With PBEsol, we obtain for Mo1 Ni1 Ti2 [P4/mmm] a wavenumber of the lowest-lying optical phonon at the Brillouin zone centre (negative if imaginary) of 114.1 cm-1. Calculations on Li8SnO6 (octalithium stannate) [P63cm] with LDA yield an enthalpy of formation of -2.07 eV/atom. With MACE-MPA-0 (machine-learned potential), we obtain for Cs2 O6 S1 Se1 Zn1 [R-3m] ((0001)-plane biaxial strain: +0.5%) a strain energy per atom of 0.326 meV atom⁻¹ and a mean in-plane stress (negative in compression) of 0.570 GPa. With PBE+D3(BJ), we obtain for HfSnS2Se2 [Pm] (+2% uniaxial strain along [001]) an a-axis length of 5.945 Å, a b of 3.654 Å, a unit cell dimension c of 6.672 Å, a crystal density of 5.949 g/cm³, a nearest-neighbor distance averaged over all atoms of 2.581 Å and a distance from hafnium to the closest atom in its first coordination shell of 2.489 Å. With optB88-vdW, we obtain for Sn1 Te4 W1 [P3m1] (remark: doubtful: it includes the strain energy of another functional's geometry) an enthalpy of formation of 0.18 eV/atom. Calculations on a 2D sheet of Mn1 S1 Se1 with PBEsol (remark: doubtful) yield a work function of 5.10 eV. Calculations on Mg6 S2 Se3 Te1 [P3m1] with PBEsol yield an enthalpy of formation of -1.19 eV/atom. With PBEsol, we obtain for Hf1 N2 V1 [P-6m2] a cell volume per atom of 11.8 Å³/atom. Calculations on Al1 Ge2 O6 Ta1 [P4/mmm] with PBEsol yield an a-axis length of 3.861 Å, a unit cell dimension c of 7.660 Å, a crystal density of 6.530 g/cm³ and a nearest-neighbor distance averaged over all atoms of 2.011 Å. With r2SCAN+D3(BJ), we obtain for CaFCl [P4/nmm] (-0.75% biaxial strain in the (001) plane) an average electron effective mass of 0.64 m_0. With PBE, we obtain for Au1 Cs1 Se1 [Cmcm] a hole conductivity effective mass (directional harmonic mean) of 0.856 m_0. With PBE, we obtain for Be3 Hg1 S4 [Cm] a cell volume per atom of 17.3 Å³/atom. With PBE+U, we obtain for CsMgFeF6 [Imma] a cell volume per atom of 16.1 Å³/atom. Calculations on ordered Ge1.5Si1.5N4 [C2] ((100)-plane biaxial strain: +4.5%) with PBEsol (remark: doubtful) yield a hole conductivity effective mass (directional harmonic mean) of 1.397 m_0. With PBEsol, we obtain for ZnSiO3 [Imm2] an enthalpy of formation of -2.17 eV/atom. In the lab, ZnSiO3 (phase not stated) shows a formation enthalpy of -1263 kJ/mol (298 K). Calculations on Co5 Ge6 Hf1 Ni1 [Cmm2] (at p = 5 GPa) with r2SCAN yield a cell volume per atom of 12.6 Å³/atom.